{"formula": "Hf2SSe3", "sg": "P21/m", "xc": "HSE06+D3(BJ)", "remark": "doubtful", "conduction-band effective mass [m_0]": 0.51}
{"formula": "MgZnSiO4", "sg": "P2/m", "xc": "HSEsol", "calculated E_gap [eV]": 5.3}
{"formula": "MgCoGa2", "sg": "P21/c", "case": "(010) surface, 3.6 Å film", "xc": "TM", "remark": "doubtful: the average over energy may be far from the value at the Fermi level itself, and can even change the other way", "electronic DOS in a window of about ±0.2 eV centered on the Fermi energy [states/eV per atom]": 0.524}
{"formula": "Ir₂Sc₄Si", "case": "film, in (0001) orientation,, ~15 Å thick, indexed on the ordered crystal's axes, outermost Sc replaced by Ti", "xc": "HSE", "calculated E_gap [eV]": 0.0}
{"formula": "La₂Sb", "sg": "P4/nmm", "case": "neutral point defect V(Sb), La-rich limit, 24-atom supercell", "xc": "HSE", "remark": "doubtful: it includes the strain energy of another functional's geometry", "energy of formation [eV]": 1.4}
{"formula": "AgAu₂CsSe₂", "sg": "C2/m", "case": "point defect Ba(Cs), site fraction 1/6", "xc": "TASK", "calculated widest gap in the density of states around E_F [eV]": 2.326, "calculated HOMO-LUMO gap [eV]": 0.000}
{"formula": "CoO₆ReSr₂", "sg": "P2₁/c", "case": "(010) slab, d_slab = 8.3 Å", "xc": "r2SCAN+rVV10", "remark": "not the ground state; doubtful", "maximum site-projected spin moment [Bohr magnetons]": 2.538}
{"formula": "NiSi₂", "sg": "Fm3̄m", "case": "(311) slab, d_slab = 9.8 Å", "xc": "optPBE-vdW", "work function φ [eV]": 5.1, "experiment": "NiSi2 (Fm-3m): work function = 5.03 eV"}
{"formula": "NbRh₃", "sg": "Pm3̄m", "case": "point defect Na(Nb), with 12.5% sodium", "xc": "HSE", "electronic DOS in a window of about ±0.4 eV centered on the Fermi energy [states/eV per atom]": 0.432}
{"formula": "Ba₃OS₂", "sg": "P3̄m1", "case": "neutral point defect V(Ba) (next to 3 O and 3 S), 24 atoms per supercell, pure elements as reference", "xc": "GGA-PBEsol", "energy of formation [eV]": 6.6}
{"formula": "PdTeI2", "sg": "P21/m", "xc": "r2SCAN+D3(BJ)", "enthalpy of formation [eV/atom]": -0.5}
{"formula": "Al₃MnNi₂", "case": "film, in (110) orientation,, ≈8 Å thick, Al → Ga substitution at the outermost Al sites", "xc": "GGA-PBEsol", "electronic DOS in a window of about ±0.2 eV centered on the Fermi energy [states/eV per atom]": 0.484, "spin polarisation in the vicinity of the Fermi level [%]": -4.04, "maximum site-projected spin moment [Bohr magnetons]": 3.096}